formula	method	total energy with respect to the CsCl structure type [meV per atom]
rock-salt sodium bromide	r²SCAN	-163.6